compound & case & method & remark & result \\
\hline
one Cs atom on free-standing monolayer 1H-WSe2 with a vacancy of one W and three of its Se neighbours (cut from the upper face) & where it lands from above & r²SCAN+rVV10 & - & Bader effective charge of Cs, positive for electron loss 0.86 e; m$_{Hirshfeld}$(Cs) 0.01 μ_B; net spin magnetization 1 μ_B; distance of closest approach between Cs and Se atoms 3.60 Å; distance of closest approach between Cs and W atoms 4.09 Å \\
extra Cs atom in porous organosilicate glass (SiCOH) with two methyl groups to three Si & charge state +1, averaged over cells & r2SCAN meta-GGA & the glass is a bond-switching model; a saddle is unconfirmed & Bader charge on the cesium (Cs) atom at the migration transition state 0.94 e; M$_{tot}$ at the migration TS 0.0 μ_B; d$_{NN}$(Cs) at the migration transition state 2.91 Å; strain energy of the glass at the transition state of migration 0.40 eV \\